Crystal & Symmetry & Case & Functional & Remark & Result \\
\hline
wurtzite LiBr & - & neutral native bromine interstitial (Br$_{i}$), 36-atom simulation cell & GGA-PBEsol & - & net spin magnetic moment per cell 1 μ_B; maximum local spin moment 0.294 μ_B \\
(11$\bar{2}$0)-oriented trigonal GaAlBi$_{2}$ surface & P3m1 & 4.5 Å slab & r²SCAN & - & ionization potential (IP) 4.94 eV \\
ZrTi4N5 & I4/m & - & r²SCAN & - & atomic volume 10.1 Å³/atom \\
IrNiSi2 & Pmn21 & - & GGA-PBE & - & atomic volume 13.5 Å³/atom \\
trigonal ScGe$_{2}$SbTe$_{5}$ & P3m1 & - & rVV10 & - & elastic modulus C$_{13}$ 26.94 GPa; elastic modulus C$_{33}$ 65.69 GPa; elastic modulus C$_{44}$ 25.25 GPa \\
rhombohedral CoPtPd$_{4}$Ni$_{2}$ & R3m & - & GGA-PBEsol & - & lattice parameter a 2.676 Å; c lattice constant 51.33 Å; calculated density 12.47 g/cm3; mean nearest-neighbour (NN) spacing 2.559 Å; mean Co–neighbor distance (12 nearest neighbors) 2.628 Å; mean Pt–neighbor distance (12 nearest neighbors) 2.732 Å \\
orthorhombic NiSi & Pmmn & silicon-site aluminum (Al$_{Si}$), 1-in-16 replacement & GGA-PBEsol & - & electronic density of states near the Fermi level (within about 0.4 eV) 0.255 states/eV per atom \\
cubic Na$_{3}$AuO & Pm$\bar{3}$m & - & GGA-PBEsol & - & computed bandgap 0.99 eV \\
beta-tin Si & I4$_{1}$/amd & - & LDA & - & electronic density of states near the Fermi level (within about 0.2 eV) 0.362 states/eV per atom; average v$_{F}$ 12.46 10⁵ m/s \\
(11$\bar{2}$0)-oriented trigonal BaCd$_{2}$P$_{2}$ surface & P$\bar{3}$m1 & 8.9 Å slab & r²SCAN & - & specific surface energy 0.67 J/m2 \\
(100)-oriented tetragonal KLaTiO$_{4}$ surface & P4/nmm & 9.5 Å slab & HSE & - & ionization potential (IP) 5.42 eV \\
W3MoS4Se4 & Pmm2 & neutral W vacancy (site 1 of 3), 24-atom cell & LDA & doubtful: the moment doesn't fit the electron count, so bands are partly filled on this k-mesh & net spin magnetic moment per cell 0.678 μ_B; maximum local spin moment 0.152 μ_B \\
(11$\bar{2}$0)-oriented rhombohedral FePt surface & R$\bar{3}$m & 5.4 Å slab & GGA-PBEsol & - & workfunction 4.81 eV \\
stannite-type Cu$_{2}$HgSiTe$_{4}$ & - & silicon-site boron (B$_{Si}$), 1-in-4 replacement & GGA-PBEsol & - & lattice parameter a 6.055 Å; average bond length at the dopant site (4 nearest neighbors) 2.306 Å; volumetric strain based on volume per atom -2.366 % \\
CsRbCl2 & P4/mmm & Ba substituting for Rb, under +2% of biaxial strain in the (001) plane, 1 in 8 & PBE+D3(BJ) & doubtful: it includes the strain energy of another functional's geometry & energy of substitution 1.09 eV \\
(100)-oriented tetragonal MgHg$_{4}$Te$_{5}$ surface & I$\bar{4}$m2 & 4.6 Å slab & GGA-PBE & doubtful: it includes the strain energy of another functional's geometry & specific surface energy 0.16 J/m2 \\